Ga6AlP2As5 in R3m, rhombohedral, -1% uniaxial deformation along [0001]
functional: r2SCAN meta-GGA
volume: 21.9 Å³ per atom

wurtzite GaAs in P63mc
functional: WC
lowest optical phonon at the zone centre (negative if imaginary): 53.84 cm⁻¹

potassium bismuthate in R-3c, rhombohedral
functional: HSE06@PBE
remark: doubtful: the step to a band edge, which was taken from another method's bands, may not hold here
calculated band gap: 0.42 eV
observed: KBiO3 (phase not stated): band gap 2.04 eV

DyFe3Ge2 in P6/mmm
functional: GGA-PBE
volume: 15.2 Å³ per atom

TaNbO5 in P2/m, -1.2% biaxial strain in the (001) plane
functional: r2SCAN meta-GGA
energy relative to the unstrained cell: 1.377 meV/atom
mean in-plane stress, positive in tension: -0.802 GPa

CSiO4 in R-3m, rhombohedral
functional: GGA-PBE
density: 2.120 g/cm³
mean distance to the nearest neighbour: 1.432 Å
lattice constant a: 4.864 Å
lattice constant c: 23.87 Å
mean distance from the C site to its 4 nearest neighbours: 1.374 Å

zirconium tantalum silicide ZrTaSi2 in Cmmm, orthorhombic
functional: PET-MAD-S 1.6 (machine-learned potential)
bulk modulus: 132 GPa

Sc4Te2Se in R-3m, rhombohedral
functional: GGA-PBE
density of states within about 0.2 eV of the Fermi level: 0.987 states/eV per atom